Within rev-vdW-DF2//r2SCAN+rVV10, the reaction C2H5* → H* + C2H4(g) (β-hydride elimination; the group's β H atom goes to the Ge atom that bore the alkyl) at the two atoms of one dimer (Ge-C2H5 and Ge-H) on otherwise H-covered Ge(001) with a (2×1) reconstruction (2.56 nm² supercell) (remark: not checked against measurements; other bonds change too) is found to have a ΔE to the non-interacting products (reaction energy) of 2.37 eV, a reaction energy ΔE before by-product desorption, products adsorbed of 2.22 eV and an E_des of the gaseous product of 0.15 eV.

Within optB88-vdW//rev-vdW-DF2, the reaction 3 Hf(N(CH3)2)4(g) + 5 (CH3)2NNH2(g) → Hf3N4(s) + 17 CH3NCH2(g) + 12 H2(g) + NH3(g) (remark: this method missed its lab check, putting depositions too far uphill) is found to have an electronic reaction energy ΔEr of 9.67 eV, a reaction Gibbs energy at 200 °C with all gaseous species at partial pressures of 1 bar of -8.45 eV, a reaction Gibbs energy at 300 °C with all gaseous species at partial pressures of 1 bar of -11.45 eV and a reaction Gibbs energy at 400 °C with all gaseous species at partial pressures of 1 bar of -14.48 eV.

Sn(OH)2Cl2 + H2O → Sn(OH)3Cl + HCl (gas-phase protonolysis) was studied in transition-state theory with Eckart tunneling on ωB97M-V//ωB97X-D3(BJ) (remark: this method missed its lab check on rates), where its base-10 logarithm of the high-pressure-limit probability of reaction per collision at 100 °C equals -10.7, its base-10 logarithm of the high-pressure-limit probability of reaction per collision at 200 °C equals -9.5, its base-10 logarithm of the high-pressure-limit probability of reaction per collision at 300 °C equals -8.7 and its base-10 logarithm of the high-pressure-limit probability of reaction per collision at 400 °C equals -8.1.

Within r2SCAN on HSE06 geometries, the Zn–C complex (ZnAl–CAl) in sapphire (alumina) (charge +1, spin 1/2, about C1 symmetry, nucleus: C with 3 O at 1.28 to 1.30 Å, part of the defect, 2.83 Å from the atom with the most spin) is found to have a N↑ − N↓ in the atom's Voronoi cell of 0.000 electrons.

Within HSE, Sc on a lattice site (ScC) in cubic diamond (carbon) (total magnetic moment 1 μB for q = 0 and 0 μB for q = -1) (remark: such values missed their lab check) is found to have a spectral width of the emission at T = 0 K (e⁻ capture, initial q = 0) of 0.21 eV.

Within r2SCAN+rVV10, an isolated Sn adatom on Rh(111) (remark: this method missed its lab check on barriers; the slab's magnetism may be an artefact) is found to have an activation energy for adatom hopping along the easiest direction of 0.135 eV.

The Zn–Mg complex (ZnIn–MgIn) in bixbyite indium oxide (S = 1/2 center of charge -1 and roughly C1 symmetry, on one In site coordinated by 6 O at 2.18 Å on average and another by 6 O at 2.19 Å on average) was studied in r2SCAN on HSE06 geometries (remark: this charge is never the stable one), where its spin population summed over all In atoms equals -0.02 electrons, its spin population summed over all Mg atoms equals -0.01 electrons, its spin population summed over all O atoms equals 1.02 electrons and its spin population summed over all Zn atoms equals 0.01 electrons.

Within LAK, C substituting for N in a stack of amorphous HfO2 sandwiched between TiN(001) electrodes (electrode surface layer at interface 1, local coordination 5×Ti, areal concentration 8.6×10¹³ cm⁻²) (remark: one site in one model; not checked against measurements) is found to have a formation energy for an electron chemical potential equal to the electrode Fermi level, using graphite and gas-phase N2 molecules as references of 2.12 eV.

Within HSE06 on r2SCAN geometries, a Ga atom (bonded to 5 O; 3.09 Å from the defect) at an O vacancy holding one H (charge -1; as H on metal; the missing O was bonded to 3 Ga; nearest metals Ga at 2.0 Å, Ga at 2.0 Å, Ga at 2.6 Å, In at 3.2 Å and Ga at 3.3 Å) in amorphous In-Ga oxide (In:Ga = 1:2) (remark: such values missed their lab check; a learned potential made the glass; metals trap two of the electrons, and in HSE06 such forms are almost never as stable as charge +1) is found to have a quadrupole interaction constant C_Q of the ⁷¹Ga nucleus of 16.0 MHz.

C at the B position (CB) in zincblende boron nitride (total magnetic moment 0 μB for q = +1 and 1 μB for q = 0) was studied in HSE (remark: one charge is never the lowest (negative U); such values missed their lab check), where its ΔE_rel at q = +1, initial geometry q = 0 equals 2.08 eV, its HR factor, q = +1, starting at the q = 0 geometry equals 19, its 1D effective phonon energy ħΩ, charge +1, +1/0 CCD equals 108 meV, its 1D effective phonon energy ħΩ, charge 0, +1/0 CCD equals 81 meV and its photoluminescence linewidth at 0 K for recombination of a valence-band hole with the defect in charge state 0 equals 0.79 eV.

An added S atom (bonded to 1 Si at 1.99 Å; 1.6 Å into the amorphous SiO2 from the Si0.75Ge0.25/SiO2 interface at the channel's lower face) at a Si dangling bond (backed by two Ge and one O) with added S (charge 0; spin moment 1 μB; 0.8 Å into the amorphous SiO2 from the Si0.75Ge0.25/SiO2 interface at the channel's lower face) in a stack of Si0.75Ge0.25(001) channel strained to Si with HfO2/SiO2 as gate dielectric was studied in r2SCAN ΔSCF on HSE06 geometries (remark: atoms' shifts narrowly missed their lab check; one small model of the interface; the alloy is an ordered stand-in; the mean of any spin-split line; includes a move of the unpaired electrons, which photoemission may not show), where its S 2p3/2 line position on the binding-energy scale (Si0.75Ge0.25 VBM at zero, calibrated to one measured line) equals 159.76 eV.

The band of the antisymmetric Hf-O stretch of O bonded to two Hf (mixed with the bend of OH bonded to two Hf; one mode per cell) at the reacting site after the step O-H* + HfCp2Cl2 → O-Hf(C5H5)2Cl* + HCl on hydroxylated m-HfO2(-111) (2.3 terminal OH and 2.3 μ-OH per nm²) (1.3 nm² surface cell) was studied in GGA-PBEsol (remark: such values missed their lab check in r2SCAN+rVV10; the product may have lower forms), where its wave number (harmonic) equals 725 1/cm.

The Te–As complex (TeSi–AsSi) in silicon-I (total magnetic moment 1 μB for q = +2 and 0 μB for q = +1) was studied in r²SCAN (remark: it has rearranged away from the named sites; the pair isn't bound at some charges; other motions may carry the capture; one vibration describes it poorly; one charge would lose its carrier to a band; from an extrapolated curve; such barriers missed their lab check, and real ones can be far lower), where its Marcus barrier for conduction-band electron capture by the +2 charge state equals 0.27 eV.

Within PBE0-D3(BJ) on r2SCAN+rVV10 geometries, the reaction Zn-O + HCl → Zn-Cl + H-O of one molecule with one Zn-O bond in non-crystalline InGaZnO4 (one representative 1.98 Å bond forming angles of 86°, 109° and 114° at O, with 4 O ligands on the attacked Zn and 3 Zn and 1 In on the leaving O) (remark: a learned potential made the glass; the molecule falls apart with no barrier; the attacked bond doesn't fully break) is found to have a calculated supercell band gap at Γ in the product state of 3.19 eV.

A Si dangling bond (backed by two Si and one Ge, a model of the Pb1 centre) with added SH near the interface of SiO2 on Si0.75Ge0.25(001) coherently strained to Si (d_int = 1.0 Å (in Si0.75Ge0.25, from interface #1)) was studied in r²SCAN (remark: one site in one model; shallow levels aren't counted; a lower structure may be missing; the passivant also bonds to other atoms; its depth differs with its charge), where its charge state with the lowest formation energy at every Fermi level in the Si0.75Ge0.25 gap equals 0.00 e.

the first intermediate (INT1) of the OH⁻-induced Si-Si bond cleavage in Si(SiH3)2(OH)-SiH3 (silicon cluster model) in water (2 further explicit waters, etchant at 1 mol/L, associative path; at this point: adduct) was studied in ωB97M-V/SMD//B3LYP-D4, where its Wiberg bond index (WBI) for the Si-Si bond to the departing group equals 0.48, its IAO atomic charge at the Si centre equals 0.88 e and its IAO charge on the leaving Si equals -0.05 e.